Calculated properties

When LaCuSb2 (P4/nmm) is calculated with r2SCAN+rVV10, the ΔHf is -0.84 eV per atom. We ran r²SCAN on C15 HfCo2(110) (Fd-3m, No. 227) (HfCo-terminated, with Co beneath) and found that its work function Φ is 3.73 eV.